DFT results

formula & case & theory & remark & loss of infrared intensity per cell, expressed as that of a single line of equal height [km/mol] \\
\hline
α-cristobalite SiO$_2$(101) slab bearing 4.9 single silanols (≡Si-OH) per square nanometer of surface & loss peak (mostly the O-H stretch of OH bonded to Si) in the infrared difference spectrum (after less before, reacting groups only, field normal to the surface, 20 cm-1 line width) of the step O-SiMe3* + SiH2(NEt2)2 → O-SiH2(NEt2)* + SiMe3(NEt2) (earlier: SiMe3(NMe2) binds at O-H and loses NMe2 as HNMe2), 1.6 nm² cell & r2SCAN+rVV10 & not checked against measurements; the product may have lower forms & 29 \\